At the r2SCAN level, InCd2AgSe2S2 (Fmm2, no. 42) shows an effective mass of electrons of 0.11 m₀.